Task: estimate the DFT-r2SCAN result for an O atom (bonded to 2 In and 2 Zn; 3.65 Å from the defect) at interstitial H (charge -1; as a hydroxyl; nearest metals Zn at 2.4 Å, Zn at 2.5 Å, In at 2.9 Å, Zn at 3.0 Å and In at 3.1 Å) in amorphous InZnO_x (In/Zn = 1/2) (remark: such values missed their lab check; a learned potential made the glass; it may ionize in a larger cell; metals trap two of the electrons, and in HSE06 such forms are almost never as stable as charge +1; includes a lasting rearrangement of the glass).
Answer: NQCC C_Q for ¹⁷O -4.10 MHz and quadrupolar asymmetry parameter η_Q 0.60